Formula & Space group & Functional & Modulus of rigidity (G) [GPa] & Modulus of elasticity in tension [GPa] & Poisson ratio (ν) & Crystal density [g/cm^3] & Incompressibility K [GPa] & Elastic anisotropy index Aᵁ \\
\hline
orthorhombic FeRu$_5$ & Amm2 & r2SCAN & 166 & 420 & 0.26 & 11.7 & 293 & 0.08 \\
orthorhombic Y$_3$MgRh$_3$Zn$_2$ & Amm2 & r2SCAN & 35.3 & 94.8 & 0.34 & 6.98 & 99.7 & 0.48 \\
LiCuGa2Te4 & I-4 & r²SCAN+rVV10 & 20.5 & 53.2 & 0.30 & 5.35 & 43.6 & 0.63 \\
orthorhombic BaSrSnO$_4$ & Cmcm & r2SCAN & 60.9 & 156 & 0.28 & 6.17 & 117 & 0.22 \\
orthorhombic Fe$_2$RhPt & Cmmm & r2SCAN & 95.8 & 250 & 0.31 & 12.6 & 214 & 1.0 \\
Sc5NiIn4 & P4/mmm & r2SCAN & 41.7 & 106 & 0.27 & 5.88 & 78.1 & 0.65 \\
monoclinic Nb$_2$WTe$_6$ & C2/m & r²SCAN+rVV10 & 21.7 & 54.7 & 0.26 & 7.80 & 33.5 & 2.6 \\
monoclinic RbMn(CN)$_3$ & P2$_1$/c & r2SCAN & 11.9 & 31.1 & 0.31 & 2.71 & 27.1 & 2.1 \\
monoclinic SrCaCrNbO$_6$ & Pc & r²SCAN+U & 99.4 & 252 & 0.27 & 5.15 & 179 & 0.03 \\
Ca2PtO4 & Cmmm & r2SCAN & 54.4 & 139 & 0.28 & 5.58 & 105 & 0.96 \\
orthorhombic TaFeB$_2$ & Pnma & r2SCAN & 198 & 478 & 0.21 & 11.1 & 274 & 0.09 \\
hexagonal Ba$_4$SrInGa$_5$ & P$\bar{6}$m2 & r2SCAN & 19.9 & 47.8 & 0.20 & 5.31 & 26.6 & 0.16 \\
ordered Ba$_{0.5}$Ca$_{0.5}$O & Pnma, #62 & r2SCAN & 38.8 & 101 & 0.30 & 4.94 & 83.3 & 0.49 \\
tetragonal TaSiP & P4/nmm & r2SCAN & 117 & 291 & 0.24 & 8.81 & 184 & 0.40 \\
orthorhombic YSc$_2$Cu$_4$Ge$_4$ & Immm & r2SCAN & 74.9 & 185 & 0.23 & 6.70 & 115 & 0.09 \\
CaCo6P4 & P-6m2 & r2SCAN & 106 & 269 & 0.26 & 6.72 & 190 & 0.08 \\